In-Zn-O in the amorphous phase (In:Zn at. ratio 1:3), 19 O atoms (those within 4 Å of the defect) at an O vacancy with one H 3.7 Å away (charge -1; as H on metal; the missing O was bonded to 4 Zn; the metals nearest to the vacant site are Zn at 1.3 Å, Zn at 1.7 Å, Zn at 1.7 Å, Zn at 2.8 Å and In at 3.3 Å) / r²SCAN (remark: not checked against measurements; a learned potential made the glass; it may ionize in a larger cell; metals trap two of the electrons, and in HSE06 such forms are almost never as stable as charge +1; includes a lasting rearrangement of the glass; without the cell's charged background, about 0.2 eV higher per unit of positive charge) / site-averaged initial-state O 1s CLBE shift relative to the same sites without the defect -0.07 eV